## SnGaCo (space group F-43m, #216)
r2SCAN meta-GGA results
dNN(Co–Ga): 2.54 Å
dNN(Co–Sn): 2.54 Å

## Ga3FeCa4O10 (space group P2_1/c, #14)
r2SCAN+U shifted to the HSE06 gap results
direct absorption onset at α = 1 μm⁻¹: 3.73 eV
theoretical blueshift of the absorption onset from the bandgap: 0.05 eV
direct absorption onset at α = 10 μm⁻¹: 4.68 eV
direct contribution to the absorption coefficient at 589 nm: 0.00 per μm
ideal solar conversion efficiency of a 0.5 micron thick PV cell without phonon-assisted absorption: 0.3 %

## NaSeO2Br (space group P2_1/m, #11)
r2SCAN meta-GGA results
electron effective mass along the b axis: 0.21 m₀
me* at 13° from c: 1.7 m₀
electron eff. mass (13° off the (100) normal): 20 m₀

## CuPd9Mn2 (space group P4/mmm, #123)
r2SCAN meta-GGA results
dNN(Pd–Cu): 2.72 Å
closest Pd–Pd contact distance: 2.72 Å
dNN(Mn–Pd): 2.75 Å